Calculated properties

r²SCAN run on Al7Cu24Sb (111) (#221) finished: γ_surf = 1.3 J/m^2